First-principles data

r²SCAN+rVV10 gives the etch step *AlCl + *Cl → AlCl2(g) (the Al is an adatom, and takes Cl from the terrace) on NiAl(110) with 1.1 Cl per nm² on its terrace (0.92 nm² cell) a r(Al-Cl) at the TS, bond formed of 2.92 angstrom, a r(Al-Cl) at the TS, bond broken of 3.26 angstrom, a Ni-Cl distance at the transition state, a bond that the reaction breaks, shorter of two of 2.58 angstrom, a Ni-Cl distance at the transition state, a bond that the reaction breaks, longer of two of 4.48 angstrom and an ω_imag at the TS, lower bound on its absolute value of 97 cm^-1.
r²SCAN+rVV10 predicts that the etch step *AlF + HCl(g) → *AlF-Cl + H (on 1 O) (HCl splitting its H-Cl bond) on a-Al2O3 (7.2 F/nm²) (at a site with one Al that starts bonded to F at 1.78, O at 1.80, O at 1.88, O at 1.88 and O at 1.88 Å, 1.11 nm² cell) (remark: one patch of a glass that a learned potential made; one site of one small amorphous model; the surface is metastable, as it has a lower form) has a Al-Cl distance at the transition state (a bond that the reaction forms) of 2.42 Å, a scissile Cl–H bond length in the transition structure of 1.45 angstrom and a lower bound on the wavenumber of the unstable (imaginary) mode at the TS of 505 cm^-1.